At the r²SCAN+rVV10 level, InCl (space group Fm-3m) shows a theoretical density of 3.96 g/cm3, a decomposition energy (negative if stable) of 96 meV/atom and an E_coh of 2.89 eV per atom. In experiments on InCl (P213), the density is 4.19 g/cm³ (yellow form) and the cohesive energy is 2.95 eV per atom. At the DFT-PBE level, praseodymium dodecaboride (PrB₁₂) (space group Fm3̄m, #225) shows a theoretical density of 4.10 g/cm3, a decomposition energy (negative if stable) of 70 meV/atom and a density of states at the Fermi energy of 0.08 per eV per atom. According to DFT-PBE, GdTaN₂ (space group P6₃/mmc, #194) has a K0 of 237 GPa. At the DFT-PBE level, La₂NiCuZn₄ (space group Amm2, #38) shows a V/N of 19.2 A^3/atom. At the r²SCAN+D4 level, bismuth tellurochloride (BiTeCl) (space group P6₃mc, #186) (orbitals: Bi Cl Te) shows a calculated minimum vertical gap of the isolated monolayer minus its band gap of 0.09 eV, an IP of the freestanding monolayer of 6.64 eV, a ΔE_vac across an isolated layer of 0.98 eV, a calculated bulk-to-monolayer band-gap widening of 0.57 eV and a net sheet magnetisation of a free-standing layer of 0 μB per nm². At the DFT (r2SCAN) level, Lu₃GaN (space group Pm3̄m, #221) shows a theoretical density of 10.53 g/cm3, a decomposition energy (negative if stable) of 16 meV/atom, an E_coh of 5.24 eV per atom and a density of states at the Fermi energy of 0.35 per eV per atom. According to DFT (r2SCAN), FeIr₃ (space group P6₃/mmc, #194) has a magnetization μ_0M (r2SCAN) of 0.00 T. At the r²SCAN+rVV10 level, TiVO₃ (space group R3̄, #148) shows a magnetic moment of 0.00 μB/atom.